Q: What does r2SCAN give for AgSrBaSb (No. 216)?
A: The hole effective mass (harmonic mean over directions) is 0.193 mₑ and the median optical transition energy is 1.128 eV.

Q: What does r2SCAN give for ScTlO2 (No. 46)?
A: The hole effective mass (harmonic mean over directions) is 1.329 mₑ.

Q: What does r2SCAN give for K3SiF7 (P4/mbm) (remark: doubtful)?
A: The hole effective mass (harmonic mean over directions) is 5.899 mₑ.

Q: What does r2SCAN give for Zn5MgS4Se2 (No. 156) (pressurized to 3 GPa)?
A: The hole effective mass (harmonic mean over directions) is 0.456 mₑ.

Q: What does r²SCAN+D3(BJ) give for C2H9N4O4P (Cc) (at 2 GPa) (remark: doubtful)?
A: The hole effective mass (harmonic mean over directions) is 4.298 mₑ.

Q: What does LDA give for Pb2MgS2Se (No. 107)?
A: The hole effective mass (harmonic mean over directions) is 0.325 mₑ.

Task: estimate the r²SCAN+D3(BJ)-ATM result for LuSF (No. 166) (+1.12% shear deformation between [0001] and [11-20]).
Answer: hole effective mass (harmonic mean over directions) 0.546 mₑ, E(ε) − E(0) 0.219 meV per atom and shear stress 0.345 GPa

Task: estimate the LDA result for ordered CsRbAuP0.5As0.5 (No. 6).
Answer: hole effective mass (harmonic mean over directions) 0.965 mₑ

Q: What does LMBJ give for PbGe2Cl6 (C2/m) (-3% uniaxial strain along [100])?
A: The hole effective mass (harmonic mean over directions) is 3.402 mₑ.

Task: estimate the rev-vdW-DF2 result for RhTeBr (No. 12).
Answer: hole effective mass (harmonic mean over directions) 0.766 mₑ

Q: What does r2SCAN give for TlSc2RbSe4 (No. 187) (at the lattice parameters of RbY2TlSe4)?
A: The hole effective mass (harmonic mean over directions) is 0.688 mₑ.

Task: estimate the r2SCAN result for NbCu3SeTe3 (No. 160).
Answer: hole effective mass (harmonic mean over directions) 0.414 mₑ, Hill shear modulus 23.68 GPa, E_VRH 58.09 GPa, elastic stiffness constant C11 70.58 GPa and elastic stiffness constant C12 21.72 GPa

Q: What does r2SCAN give for ordered AlP0.5Sb0.5 (No. 122) (uniaxial strain ∥ [100]: -2.4%)?
A: The hole effective mass (harmonic mean over directions) is 0.309 mₑ, the E(ε) − E(0) is 3.275 meV per atom and the stress along the uniaxial loading direction (positive for tension) is -1.729 GPa.

Q: What does LDA give for Pb3Cd2S5 (I4/mmm) (-0.75% biaxial strain in the (100) plane)?
A: The hole effective mass (harmonic mean over directions) is 0.238 mₑ.

Q: What does HSE06 give for Mg2SeS (P-4m2) (-2% uniaxial strain along [100]) (remark: doubtful)?
A: The hole effective mass (harmonic mean over directions) is 0.617 mₑ.

Q: What does TASK give for HfNF (No. 166)?
A: The hole effective mass (harmonic mean over directions) is 1.320 mₑ.

Task: estimate the PBEsol result for MgK2C2O6 (No. 166) (remark: doubtful).
Answer: hole effective mass (harmonic mean over directions) 1.715 mₑ

Q: What does r2SCAN give for CdGe2O5 (No. 2) (remark: doubtful)?
A: The hole effective mass (harmonic mean over directions) is 4.129 mₑ.

Q: What does SCAN give for SnCaC2O6 (No. 148) (remark: doubtful)?
A: The hole effective mass (harmonic mean over directions) is 2.532 mₑ.

Task: estimate the r2SCAN result for TaRbP2O8 (No. 12) (uniaxial strain ∥ [001]: +1%) (remark: doubtful).
Answer: hole effective mass (harmonic mean over directions) 3.613 mₑ

Q: What does PBEsol give for Zn2MgF6 (No. 162)?
A: The hole effective mass (harmonic mean over directions) is 2.147 mₑ.

Task: estimate the PBEsol result for MnTiF6 (Fm-3m) (remark: doubtful).
Answer: hole effective mass (harmonic mean over directions) 1.393 mₑ

Q: What does r2SCAN give for a sheet of WMoS3Se (remark: doubtful)?
A: The hole effective mass (harmonic mean over directions) is 2.808 mₑ.

Task: estimate the r²SCAN+rVV10 result for YbTlF3 (No. 221) (remark: 4f levels left out).
Answer: hole effective mass (harmonic mean over directions) 1.116 mₑ